monoclinic AlCu2SeS2 in #9
functional: r²SCAN
mean Bader effective charge Q_B of Cu: 0.56 e
mean Bader effective charge Q_B of Al: 2.29 e
mean Bader effective charge Q_B of Se: -0.93 e
mean Bader effective charge Q_B of S: -1.24 e

monoclinic CeBaNa2Se4 in #10
functional: r2SCAN+rVV10
mean Bader effective charge Q_B of Na: 0.86 e
mean Bader effective charge Q_B of Ba: 1.40 e
mean Bader effective charge Q_B of Ce: 1.87 e
mean Bader effective charge Q_B of Se: -1.25 e